{"formula": "GaTe", "sg": "R-3m", "case": "+1.5% uniaxial strain along [11-20], other dimensions held", "xc": "rVV10", "density of states within about 0.2 eV of the Fermi level [states/eV per atom]": 0.039, "energy relative to the unstrained cell [meV/atom]": 1.322, "uniaxial stress, positive in tension [GPa]": 0.880}
{"formula": "Ti3Pd2Zn", "sg": "P4mm", "xc": "LDA", "density of states within about 0.2 eV of the Fermi level [states/eV per atom]": 0.931, "spin polarisation near the Fermi level [%]": -5.05, "largest spin moment on one atom [μB]": 0.228}